Compound & System & Functional & Remark & Result \\
\hline
bare (0001) face of cobalt & reaction [C6H5N]H* + CoCp(CO)2 → [C6H5N]Co(CO)2* + CpH (CoCp(CO)2 = dicarbonyl(cyclopentadienyl)cobalt) at a full inhibitor layer of aniline (bound by aniline → C6H6N* + ½ H2; 2.0 per nm²), 1.47 nm² cell, gas at 10 Pa & transition-state theory on optB88-vdW//r²SCAN+rVV10 & not checked against measurements; with estimated vibrations & log₁₀ of the net reaction rate per surface site (s⁻¹) at 150 °C, side reactions ignored -8.6; log₁₀ of the net reaction rate per surface site (s⁻¹) at 250 °C, side reactions ignored -7.3; log₁₀ of the net reaction rate per surface site (s⁻¹) at 350 °C, side reactions ignored -6.3 \\
Mo(110), with half a layer of O in threefold hollows (2×1) & tricarbonyl(trimethylenemethane)ruthenium adsorbed on a full inhibitor layer of aniline (bound by aniline → C6H6N* + ½ H2; 3.9 per nm²), 1.82 nm² cell, gas at 10 Pa & transition-state theory on r²SCAN+rVV10 & not checked against measurements; with estimated vibrations & log10 θ$_{eq}$ of the intact molecule at 250 °C, neglecting reactions -10.0 \\
clean (001) surface of C54-type TiSi$_2$ & reaction C4H9S* + H2 → BuSH + H* at a full inhibitor layer of butanethiol (bound by BuSH → C4H9S* + H*; 5.1 per nm²), 1.57 nm² cell, gas at 10 Pa & transition-state theory on optB88-vdW//r²SCAN+rVV10 & r2SCAN+rVV10 missed its lab check on layers' densities and losses; a higher saddle may lie on the way; the slab has a lower form & Arrhenius activation energy of the surface reaction starting from the adsorbed state at 250 °C 0.76 eV; log10[k(250 °C)/s⁻¹] for the adsorbed precursor state reacting 2.3; lg(k$_{rev}$/s⁻¹), T = 250 °C 10.1; log10 of the reaction probability at 250 °C -16.4 \\
4H-SiC(0001) surface with one OH group bonded to each topmost Si & tetrakis(ethylmethylamido)hafnium adsorbed, 1.80 nm² cell & transition-state theory on r²SCAN+rVV10 & not checked against measurements; on the hexagonally stacked one of this polytype's two terraces & molecular desorption activation energy from the local Arrhenius slope at 250 °C 0.70 eV; log10 of the pre-exponential factor for molecular desorption in s⁻¹ at 250 °C 19.7; 150 °C rate constant for desorption as the intact molecule, as log10(k/s⁻¹) 11.3; 250 °C rate constant for desorption as the intact molecule, as log10(k/s⁻¹) 12.9 \\
bare (0001) face of ruthenium & reaction C2H5S2* → C2H4 + HS* + S* at a full inhibitor layer of 1,2-ethanedithiol (bound by ethanedithiol → C2H5S2* + ½ H2; 3.2 per nm²), 1.57 nm² cell & optB88-vdW//r²SCAN+rVV10 & r2SCAN+rVV10 missed its lab check on layers' densities and losses; other bonds change too; the products may lie far above their lowest places & reaction energy to the adsorbed products -1.56 eV \\
hydroxylated monoclinic ZrO$_2$ (-111) surface with a bridging OH density of 4.5 nm⁻² & reaction C2H5O* + H2O → EtOH + OH* at a full inhibitor layer of ethanol (bound by EtOH + OH* → C2H5O* + H2O; 4.5 per nm²), 1.33 nm² cell & r²SCAN+rVV10 & this method missed its lab check on layers' densities and losses & ΔE$_{rxn}$ (separated reactants → adsorbed products) -0.39 eV \\
OH-terminated wurtzite ZnO(0001) with a bridging hydroxyl density of 5.6 nm⁻² & MoF6 adsorbed, 1.08 nm² cell & r²SCAN+rVV10 & not checked against measurements; includes a rearrangement of the surface; the polar slab has an unscreened field & adsorption energy for molecular (undissociated) adsorption, negative if favourable -3.33 eV \\
amorphous Al$_2$O$_3$ surface with an OH density of 7.2 nm⁻² & reaction acetone → acetone* (bound by its C and its O, with one of the surface's OH pulled off it and onto the C in the product's settled form), 1.11 nm² cell & r²SCAN+rVV10 & this method missed its lab check on barriers; a lower path may exist; one patch of a glass that a learned potential made; the slab has a lower form & transition-state level, with the zero of energy at the separated reactants -0.09 eV \\
β-Si3N4(0001) with 6.0 OH and 6.0 NH per nm², carrying the product of Ru(chd)(CO)3 → Ru(chd)(CO)2* + CO & reaction Ru(chd)(CO)2* + H2 → RuH(CO)2(chd·H)* (and then RuC8H10O2 leaves to the gas), 1.50 nm² cell & optB88-vdW//r²SCAN+rVV10 & not checked against measurements; the reference surface relaxed to a lower form; the slab has a lower form & ΔE$_{rxn}$ (separated reactants → adsorbed products) -0.43 eV; reaction energy from the separated reactants to the separated products 0.46 eV; desorption energy E$_{des}$ of the gas-phase product 0.89 eV \\
bare (110) face of tungsten & bis(diethylamino)silane adsorbed on a full inhibitor layer of aniline (bound by aniline → C6H6N* + ½ H2; 2.7 per nm²), less one molecule per cell,, 1.48 nm² cell, gas at 10 Pa & transition-state theory on r²SCAN+rVV10 & not checked against measurements; with estimated vibrations & log10 θ$_{eq}$ of the intact molecule at 250 °C, neglecting reactions 0.0 \\
bare Co(0001) versus amorphous SiO2 with 4.1 OH per nm² & initial uptake of dichlorobis(cyclopentadienyl)hafnium with no inhibitor, precursor at 10 Pa & transition-state theory on r²SCAN+rVV10 (no better than guessing on published processes) & this method missed its lab check on sticking probabilities; first steps on ideal surfaces, not a film's selectivity; one patch of a glass that a learned potential made; the reference surface relaxed to a lower form; the slab has a lower form; this approach missed its lab check on selectivity; uptake on Co(0001) may be too high; uptake on SiO2 may be too low & decadic logarithm of the uptake rate ratio r(Co(0001))/r(SiO$_2$) at 250 °C 3.0; decadic logarithm of the uptake rate ratio r(Co(0001))/r(SiO$_2$) at 350 °C 3.6 \\
bare a-HfO$_2$ & reaction [C4H9S]* + Hf(NMe2)4 → NMe2* + [C4H9S]Hf(NMe2)3 (Hf(NMe2)4 = tetrakis(dimethylamido)hafnium) at a full inhibitor layer of butanethiol (bound by BuSH → C4H9S* + H*; 0.8 per nm²), 1.19 nm² cell, gas at 10 Pa & transition-state theory on HSE06-D3(BJ)//r²SCAN+rVV10 & not checked against measurements; in the adsorbed product the ligand only bridges to the surface; one patch of a glass that a learned potential made; with estimated vibrations & Arrhenius desorption energy E$_{des}$ of the gaseous product, T = 250 °C 1.55 eV; log10 of the first-order rate constant for desorption of the gaseous product in s⁻¹ at 250 °C 7.4 \\
bare TaN(100) (cubic, distorted) & reaction EtOH → OEt* + H* (by O-H scission, on the surface's metal atoms; EtOH = ethanol), 1.54 nm² cell & rev-vdW-DF2//r²SCAN+rVV10 & r2SCAN+rVV10 missed its lab check on barriers; a structure isn't fully relaxed; its electronic state is in doubt; the ideal slab's distortion is peculiar to this cell & E$_{TS}$ − E$_{IS}$, with the adsorbed state as initial state (IS) 0.71 eV; transition-state level, with the zero of energy at the separated reactants -0.38 eV \\
bare CoSi2(111), ending in a Si-Co-Si trilayer & reaction MoCl5 → MoCl4* + Cl* at a full inhibitor layer of aniline (bound by aniline → C6H6N* + H*; 3.6 per nm²), less one molecule per cell,, 1.10 nm² cell & rev-vdW-DF2//r²SCAN+rVV10 & not checked against measurements & ΔE$_{rxn}$ (separated reactants → adsorbed products) -2.63 eV \\
bare (110) face of copper & HfCl4 adsorbed on a full inhibitor layer of aniline (bound by aniline → C6H6N* + ½ H2; 3.7 per nm²), less one molecule per cell,, 1.08 nm² cell & transition-state theory on rev-vdW-DF2//r²SCAN+rVV10 & not checked against measurements; with estimated vibrations & molecular desorption activation energy from the local Arrhenius slope at 250 °C 1.99 eV; 150 °C rate constant for desorption as the intact molecule, as log10(k/s⁻¹) -6.4; 250 °C rate constant for desorption as the intact molecule, as log10(k/s⁻¹) -1.8; 350 °C rate constant for desorption as the intact molecule, as log10(k/s⁻¹) 1.2 \\
clean TiN(100) surface & reaction Mo(CO)6 → Mo(CO)5* + CO* at a full inhibitor layer of pyrrole (bound by pyrrole → C4H4N* + ½ H2; 3.9 per nm²), 1.78 nm² cell, gas at 10 Pa & transition-state theory on r²SCAN+rVV10 & not checked against measurements; from a constrained structure, not a true saddle; the inhibitors move aside, over an unknown barrier; with estimated vibrations & log10 of the first-order pre-exponential factor for reaction of the adsorbed species in s⁻¹ at 250 °C 13.1; log10[k(250 °C)/s⁻¹] for the adsorbed precursor state reacting -9.5 \\
bare (111) face of platinum & MoO2Cl2 adsorbed on a full inhibitor layer of butylphosphonic acid (bound by BuPO3H2 → PC4H10O3* + ½ H2; 4.8 per nm²), less one molecule per cell,, 1.67 nm² cell, gas at 10 Pa & transition-state theory on rev-vdW-DF2//r²SCAN+rVV10 & not checked against measurements; the reference layer relaxed to a lower form; with estimated vibrations & log10 θ$_{eq}$ of the intact molecule at 400 °C, neglecting reactions -2.9 \\
amorphous SiO$_2$ surface with an OH density of 4.1 nm⁻² & reaction O-H* + Y(MeCp)3 → O-Y(MeCp)2* + MeCpH (Y(MeCp)3 = tris(methylcyclopentadienyl)yttrium), 1.45 nm² cell, gas at 10 Pa & transition-state theory on r²SCAN+rVV10 & not checked against measurements; one patch of a glass that a learned potential made; the slab has a lower form & Arrhenius desorption energy E$_{des}$ of the gaseous product, T = 250 °C 0.82 eV; log10 of the prefactor of desorption of the gaseous product in s⁻¹ at 250 °C 17.6; log10 of the first-order rate constant for desorption of the gaseous product in s⁻¹ at 250 °C 9.8 \\
bare (111) face of rhodium & reaction MoF6 → MoF5* + F*, 0.99 nm² cell, gas at 10 Pa & transition-state theory on r²SCAN+rVV10 & this method missed its lab check on sticking probabilities; r2SCAN+rVV10's magnetism here may be an artefact & Arrhenius activation energy of the surface reaction starting from the adsorbed state at 250 °C 0.31 eV; log10 of the first-order pre-exponential factor for reaction of the adsorbed species in s⁻¹ at 250 °C 11.7; log10[k(250 °C)/s⁻¹] for the adsorbed precursor state reacting 8.8; lg(k$_{rev}$/s⁻¹), T = 250 °C 10.7; log₁₀ of the forward reaction rate per surface site (s⁻¹) at 250 °C, back reaction ignored 4.2 \\
model of the native oxide film on cobalt, wurtzite CoO(0001) with bridging OH at a surface density of 5.7 nm⁻² & reaction [C4H9O3P]H* + Ru(EtCp)2 → [C4H9O3P]Ru(EtCp)* + EtCpH (Ru(EtCp)2 = bis(ethylcyclopentadienyl)ruthenium) at a full inhibitor layer of butylphosphonic acid (bound by BuPO3H2 → PC4H10O3* + H*; 2.8 per nm²), 1.40 nm² cell & r²SCAN+rVV10 & an unconfirmed saddle & Bader atomic charge of the O atom taking part in the reaction, at the transition state -1.42 e; Bader atomic charge of the H atom taking part in the reaction, at the transition state 0.45 e; Bader atomic charge of the Ru atom taking part in the reaction, at the transition state 0.78 e; Bader atomic charge of the C atom taking part in the reaction, at the transition state -0.20 e \\
OH-terminated disordered RuO$_2$ layer on Ru(0001) at 3.8 OH/nm², modelling native ruthenium oxide & reaction Ru(chd)(CO)3 → C9H7O3Ru* + H* (by C-H scission; Ru(chd)(CO)3 = tricarbonyl(1,3-cyclohexadiene)ruthenium), 1.57 nm² cell & RPBE//r²SCAN+rVV10 & r2SCAN+rVV10 missed its lab check on barriers; its electronic state is in doubt; one patch of a glass that a learned potential made & transition-state level, with the zero of energy at the separated reactants 1.44 eV \\
a-MoO$_3$ surface (4.1 OH nm⁻²) representing the native oxide of molybdenum & reaction Ru(tmm)(CO)3 → Ru(tmm)(CO)2* + CO (Ru(tmm)(CO)3 = tricarbonyl(trimethylenemethane)ruthenium) at a full inhibitor layer of aniline (bound by aniline + OH* → C6H6N* + H2O; 2.7 per nm²), 1.46 nm² cell & r²SCAN+rVV10 & not checked against measurements; one patch of a glass that a learned potential made & ΔE$_{rxn}$ (separated reactants → adsorbed products) 0.60 eV \\
Cu2O(100) with 5.6 bridging OH per nm² (a model of copper's native oxide), carrying the product of CoCp(CO)2 → C7H4CoO2* + H* (by C-H scission) & reaction Co(CO)2(C5H4)* + H2 → Co(CO)(C5H4)(H2)* + CO (with the co-reactant's H-H bond parted), 1.43 nm² cell, gas at 10 Pa & transition-state theory on HSE06-D3(BJ)//r²SCAN+rVV10 & not checked against measurements; a higher saddle may lie on the way; a spin crossing wasn't calculated; an approximate top, which may be no true saddle; its electronic state is in doubt; the precursor's own reaction is doubtful; with estimated vibrations & Arrhenius activation energy of the surface reaction starting from the adsorbed state at 250 °C 1.64 eV; log10[k(250 °C)/s⁻¹] for the adsorbed precursor state reacting -3.7; lg(k$_{rev}$/s⁻¹), T = 250 °C 4.6; log10 of the reaction probability at 250 °C -16.5 \\
Si(100)-(2×1), with one NH2 and one H on each dimer, and every NH2 on the same side of the row & bis(cyclopentadienyl)ruthenium adsorbed, 1.18 nm² cell & ωB97M-V//r²SCAN+rVV10 & not checked against measurements & adsorption energy for molecular (undissociated) adsorption, negative if favourable -0.75 eV \\
bare β-Mo2N(001) versus amorphous HfO2 with 6.7 OH per nm² & initial uptake of tetrakis(dimethylamido)hafnium with no inhibitor, precursor at 10 Pa & transition-state theory on rev-vdW-DF2//r²SCAN+rVV10 (no better than guessing on published processes) & this method missed its lab check on sticking probabilities; first steps on ideal surfaces, not a film's selectivity; one patch of a glass that a learned potential made; the slab has a lower form; this approach missed its lab check on selectivity; uptake on Mo2N(001) may be too high & log10 of the uptake rate on Mo$_2$N(001) over that on HfO$_2$ at 150 °C 0.0; log10 of the uptake rate on Mo$_2$N(001) over that on HfO$_2$ at 250 °C 0.0; log10 of the uptake rate on Mo$_2$N(001) over that on HfO$_2$ at 350 °C 0.2 \\
Si0.5Ge0.5(100), with OH on each dimer's Si and H on its Ge, on alternate sides of the row & reaction MoO2Cl2 → MoOCl2(H)* + O* (in which the surface's Si-Ge bond parts, with what it took from the surface in brackets, with further changes of bonds), 1.22 nm² cell & optB88-vdW//r²SCAN+rVV10 & not checked against measurements; one random arrangement of the alloy; other bonds change too & ΔE$_{rxn}$ (separated reactants → adsorbed products) -1.54 eV \\
bare WC(0001), ending in W & inhibitor layer of (dimethylamino)trimethylsilane (bound by SiMe3(NMe2) → SiC4H12N* + CH3*), 0.88 nm² cell & rev-vdW-DF2//r²SCAN+rVV10 & r2SCAN+rVV10 missed its lab check on layers' densities and losses; another form of the layer is likelier; sensitive to the site; this form may be reached only by further steps & saturation uptake per unit area, until sites run out or further molecules gain over 1.0 eV less than the first 1.1 molecules per nm² \\